Computed values

Compound & System & Method & Remark & O K-edge absorption intensity at the top of peak 1 of 2 (as a cross section) [Mb] & Cross section at the 2nd of 2 maxima in the O K-edge NEXAFS [Mb] \\
\hline
amorphous InGaZnO4 & O atom (neighbours Ga at 1.88 Å (which has 4 O), Ga at 1.97 Å (5 O), Zn at 2.05 Å (4 O), Zn at 2.07 Å (4 O)), defect-free, quenched sample 4, 1 eV broadening, energy scale calibrated to ZnO's measured peak & r²SCAN with a full core hole & not checked against measurements; a learned potential made the glass & 1.47 & 0.59 \\